Crystal	Space group	System	Method	Remark	Substitutional energy [eV]
MgNiSc₂	P4/mmm, tetragonal	substitutional Pb on the Mg site, on 1 of 8 sublattice sites	r²SCAN+SOC	doubtful: it includes the strain energy of another functional's geometry	-1.3
ZrTi5C6	P4/mmm	N substituting for C (site 3 of 4), 1 in 24	r²SCAN+D3(BJ)	-	-2.7